Crystal; Space group; Theory; Remark; Result; observed
cubic tantalum(IV) carbide; -; WC; -; "DOS near EF (about ±0.2 eV) 0.310 states/eV per atom; mean Fermi speed 9.762 10⁵ m/s; G_VRH 223.5 GPa; E_Hill 550.1 GPa; elastic modulus C11 752.4 GPa; elastic modulus C12 135.0 GPa"; shear modulus 220 GPa (B1, 300 K), Young's modulus 560 GPa, C11 595 GPa (B1, single crystal, ultrasonics), C12 150 GPa (B1, single crystal, neutron data)
ThGeTe; I4/mmm; DFT (r2SCAN); doubtful; DOS near EF (about ±0.2 eV) 0.136 states/eV per atom; -